Computed values

Ca-Ag-Ga compound CaAg2Ga (R-3m, #166), (10-10)-oriented surface, 6.5 Å film | PBEsol | work function Φ: 3.39 eV
Zr2TiSnTe8 (P2/m), sheet, 1 layer | rVV10 | work function Φ: 5.26 eV
La-Pd-In compound La2PdIn2 (C2/m, #12), (001)-oriented surface, 11.3 Å film | r2SCAN | work function Φ: 3.69 eV
Mn3N (P-6m2), (11-20) surface, 5.1 Å film | HSE06 (remark: doubtful: the result may owe much to the strain of another method's geometry) | work function Φ: 3.59 eV
Zr3CAs (Cmcm, #63), (110)-oriented surface, 10.0 Å film | HISS | work function Φ: 3.42 eV
Zr4Se3Te5 (Pm), sheet, 2 layers | LDA (remark: doubtful) | work function Φ: 5.10 eV
Ti2Pt3Zn (C2/m), (100) surface, 12.3 Å film | HSE12 | work function Φ: 4.22 eV
SrCa2Zn2Ga2 (R-3m), (11-20) surface, 4.5 Å film | r2SCAN | work function Φ: 2.91 eV
V-Ir compound V3Ir (Fm-3m, #225), (110)-oriented surface, 8.4 Å film | GAM | work function Φ: 4.57 eV
Au3Sb2 (gold antimonide) (R-3m, #166), (11-20)-oriented surface, 5.9 Å film | HSE06 | work function Φ: 4.45 eV
La2RhSe (lanthanum rhodium selenide) (R-3m, #166), (11-20)-oriented surface, 4.1 Å film | HSE06 | work function Φ: 2.82 eV
Au-Ag compound AuAg2 (Immm, #71), (100)-oriented surface, 10.0 Å film | r2SCAN (remark: doubtful) | work function Φ: 4.42 eV